Calculated properties

[HSE06 hybrid DFT] Mg,O-codoped wurtzite Al₀.₇₅Sc₀.₂₅N with 4.17% of the cation sites occupied by Mg and 4.17% of the anion sites by O, stress-free, Al₃₄Sc₁₂Mg₂N₄₆O₂ SQS supercell, one configuration (remark: the same calculation in r2SCAN+rVV10 missed its lab check): kt² = 18.2 %
[transition-state theory on ωB97M-V//PBE0-D3(BJ) with Lindemann falloff] the gas-phase reaction Al(CH3CH(CH2)CH3)2(MeCp) → Al(CH3CH(CH2)CH3)(MeCp)(CH3) + CH3CHCH2 (remark: this method missed its lab check on main-group rates; a bond opens before this saddle, over an unknown barrier): upper-limit log10 k (k in s⁻¹) at 300 °C with 100 Pa of N₂ as bath gas = -3.8
[rev-vdW-DF2//r2SCAN+rVV10] SiH2(NEt2)2 adsorbed on Si(110), with one H on each top Si atom, undissociated, 0.60 molecules/nm² (remark: not checked against measurements): E_ads (negative for stable adsorption) = -0.55 eV
[RPBE] the Σ15 (5-12)[11-2] symmetric tilt grain boundary in CsCl-type RuAl (remark: not checked against measurements): grain-boundary energy, γGB = 1.526 J/m²
[optB88-vdW//rev-vdW-DF2] reaction Ta((CH3)3CNH)(NH3)* → Ta((CH3)3CNH)(NH2)* + H* on N-terminated ε-TaN(10-11) (remark: this method puts whole depositions too far uphill): ΔrE for separately adsorbed species = -1.52 eV
[r2SCAN+rVV10//rev-vdW-DF2] elementary step CHCO* + * → CH* + CO* on Ru(0001) (remark: the same calculation in rev-vdW-DF2 missed its lab check): activation energy (Ea) relative to the adsorbed reactant state = 0.43 eV
[HISS] InGaZnO₄ (P2/m, No. 10), phosphorus incorporated on the oxygen sublattice, cation-ordered structure, O site coordinated by 2 Ga + 2 Zn (mean distance 2.03 Å), total magnetic moment 1 μB for q = +2 and 0 μB for q = +1 (remark: one charge is never the lowest (negative U); such barriers missed their lab check, and real ones can be far lower): classical barrier for electron capture at charge state +2 (configuration-coordinate diagram) = 0.26 eV, Marcus barrier for conduction-band electron capture by the +2 charge state = 0.32 eV, classical hole capture barrier at charge +1 from the configuration coordinate diagram = 0.16 eV, Eb (Marcus), hole capture, q = +1 = 0.11 eV
[HSE06 hybrid DFT] HfZrO₄ (P2₁, No. 4), interstitial arsenic, alloy with an ordered atomic arrangement (remark: a lower state may be missing; this method missed its lab check): highest stable charge state = 5 e